PBE gives Sr2RuSnO6 (I4/m) (+3% uniaxial strain along [110]) a net magnetic moment μ of 0.20 μB/atom.
PBEsol+U predicts that double perovskite Ba2CoMoO6 (under 5 GPa) has a net magnetic moment μ of 0.30 μB/atom.
PBE gives an atomically thin sheet of vanadium diselenide (uniaxial Δa/a0 = +3% at fixed transverse dimensions, with a the shortest lattice vector) (remark: doubtful) a net magnetic moment μ of 0.27 μB/atom.
PBE gives HfFe2InSb (I4mm) a net magnetic moment μ of 0.00 μB/atom.